{"compound": "orthorhombic Lu3Pt2CoBi3", "space_group": "Imm2", "method": "PBEsol", "volume [Å³/atom]": 23}
{"compound": "ZrTi2VSi4", "space_group": "Pmm2", "system": "at 16 GPa", "method": "LDA", "volume [Å³/atom]": 13}